First-principles data

| Compound | System | Theory | Remark | Deformation energy of the surface [eV] | Interaction energy of the deformed adsorbate and surface [eV] | Nonlocal dispersion term of the adsorption energy [eV] | Zero-point energy change on adsorption [eV] | Highest harmonic wavenumber of the adsorbate [cm-1] |
|---|---|---|---|---|---|---|---|---|
| atomic F adsorbed on Si(111), with one Cl on each top Si atom | coverage 0.87 per nm² | r2SCAN+rVV10 | a bond of the surface opens | 2.25 | -5.17 | -0.11 | 0.07 | 788 |